Mo(110), with half a layer of O in threefold hollows (2×1), N atom (in C3H8N; bonded to 2 C, and to 2 Mo of the surface) of reacted Hf(NEtMe)4 (split into C9H24HfN3 (on Mo and O) and C3H8N (on Mo)), coverage 0.55 per nm² / PBEsol ΔSCF on r²SCAN+rVV10 geometries (remark: its lab check passed, but had no case like this; other products may be lower) / N 1s core-level binding energy relative to E$_{F}$ (calibrated against one experimental peak) 398.33 eV
α-cristobalite SiO$_{2}$(101) surface with 2.4 OSi(CH3)3 and 2.4 OH groups per nm², N atom (in a molecule with no bond to the surface; bonded to 2 C and Hf; one of 4 alike) of intact adsorbed Hf(NEtMe)4, coverage 0.61 per nm² / HSE06 ΔSCF on r²SCAN+rVV10 geometries (remark: its lab check passed, but had no case like this; one of several forms of this termination) / N 1s core ionization energy (relative to the vacuum level of the surface with no adsorbate, calibrated using one experimental peak) 402.14 eV
bare AlN(10-10), surface N atom (bonded to 3 Al, and to Ti of the adsorbate; 0.2 Å above the adsorbate-free surface's top heavy atom) beside the adsorbed product of the step Ti(NMe2)4 → Ti(NMe2)3* + NMe2*, coverage 1.08 per nm² / PBEsol ΔSCF on r²SCAN+rVV10 geometries (remark: its lab check passed, but had no case like this; the product may have lower forms) / N 1s core ionization energy (relative to the vacuum level of the surface with no adsorbate, calibrated using one experimental peak) 401.64 eV / XPS chemical shift of N 1s from the substrate component 0.29 eV
amorphous HfO$_{2}$ with a surface OH density of 6.7 nm⁻², N atom (in a molecule with no bond to the surface; bonded to H and 2 C) of intact adsorbed pyrrole, coverage 0.84 per nm² / PBEsol ΔSCF on r²SCAN+rVV10 geometries (remark: its lab check passed, but had no case like this; one small patch, and a learned potential made the glass) / N 1s core ionization energy (relative to the vacuum level of the surface with no adsorbate, calibrated using one experimental peak) 405.20 eV